Simulation summary

## Co$_{5}$Li$_{2}$GeB$_{2}$ in P4/mbm, no. 127
r²SCAN results
bulk modulus B$_{0}$: 161 GPa

## VCrLaCaO$_{6}$ in Pc, no. 7
r2SCAN+rVV10 results
bulk modulus B$_{0}$: 197 GPa

## erythrite (Co$_{3}$(AsO$_{4}$)$_{2}$·8H$_{2}$O)
r2SCAN+U+rVV10 results
bulk modulus B$_{0}$: 50 GPa

## Ni$_{7}$Fe in Fm$\bar{3}$m, no. 225
r²SCAN results
bulk modulus B$_{0}$: 215 GPa

## IrBa$_{2}$N$_{2}$ in I4/mmm, no. 139
r²SCAN results
bulk modulus B$_{0}$: 63 GPa

## Ca$_{2}$SiB$_{2}$O$_{7}$ in P$\bar{4}$2$_{1}$m, no. 113
r²SCAN results
bulk modulus B$_{0}$: 155 GPa

## In$_{3}$LiAs$_{2}$S$_{2}$ in P$\bar{4}$m2, no. 115
r2SCAN+rVV10 results
bulk modulus B$_{0}$: 49 GPa

## NaCdAs in P4/nmm
r2SCAN+rVV10 results
bulk modulus B$_{0}$: 39 GPa

## cervantite (SbO$_{2}$)
r²SCAN results
bulk modulus B$_{0}$: 106 GPa
experimental value: bulk modulus 143 GPa (α)

## ordered SnSe$_{0.5}$S$_{0.5}$ in Pmc2$_{1}$, no. 26
r2SCAN+rVV10 results
bulk modulus B$_{0}$: 32 GPa

## Mo$_{2}$ZnO$_{4}$ in Fd$\bar{3}$m, no. 227
r2SCAN+U results
bulk modulus B$_{0}$: 169 GPa

## NaSCN in Pnma, no. 62
r2SCAN+rVV10 results
bulk modulus B$_{0}$: 19 GPa

## rock salt ScAs in Fm$\bar{3}$m, no. 225
r²SCAN results
bulk modulus B$_{0}$: 92 GPa

## Cu$_{2}$SrS$_{2}$ in P$\bar{3}$m1, no. 164
r²SCAN results
bulk modulus B$_{0}$: 77 GPa

## Pd$_{2}$RaP$_{4}$ in I4/mmm, no. 139
r²SCAN results
bulk modulus B$_{0}$: 94 GPa

## ErPdGa2 in Cmcm
r²SCAN results
bulk modulus B$_{0}$: 111 GPa